First-principles data

Formula, Symmetry, Case, Method, Result
Cs3AlCH2Te2, Pbca, -, r2SCAN meta-GGA, shear modulus 4 GPa; Young's modulus 11 GPa
SrB2O4, Aea2, -, r2SCAN meta-GGA, net moment 0.00 μB/atom
CdMnO2, R-3m, -, r²SCAN+U, net moment 0.00 μB/atom
CuInTe2, I-42d, "temperature: 300, bands: hse06, carriers: holes, doping: 19", strained cells' stresses (r²SCAN+rVV10), "longitudinal modulus, as AMSET was given it 81 GPa"